Calculated properties

rev-vdW-DF2 with HSE06 band edges predicts that magnesium in an interstitial position in Al$_{7}$BN$_{8}$ (Cm) (chemically ordered alloy, elemental reservoirs (Δμ$_{i}$ = 0 for all species)) (remark: a lower state may be missing; not checked against measurements) has a formation energy with Fermi level in mid gap of 2.29 eV and a most stable charge with Fermi level in mid gap of 2 e.

r²SCAN with HSE06 band edges gives interstitial Na in monoclinic HfO2 (P21/c) (with the pure elements as reservoirs) (remark: a lower state may be missing; not checked against measurements) a formation energy with Fermi level in mid gap of 1.14 eV and a most stable charge with Fermi level in mid gap of 1 e.

r²SCAN with HSE06 band edges gives titanium in an interstitial position in CuAu-ordered GaAlAs$_{2}$ (chemically ordered alloy, elemental reservoirs (Δμ$_{i}$ = 0 for all species)) (remark: a lower state may be missing; not checked against measurements) a formation energy with Fermi level in mid gap of 1.33 eV and a most stable charge with Fermi level in mid gap of 1 e.

r²SCAN+rVV10 with HSE06 band edges gives potassium in an interstitial position in α-stannous oxide (P4/nmm) (chemical potentials referenced to the elemental phases) (remark: an unsure finite-size correction; a lower state may be missing; not converged with the cell's size; not checked against measurements) a formation energy with Fermi level in mid gap of 2.44 eV and a most stable charge with Fermi level in mid gap of 1 e.